{"compound": "K2Ba2O3", "space_group": "C2/m", "method": "r2SCAN", "shear modulus [GPa]": 16, "Young's modulus [GPa]": 42}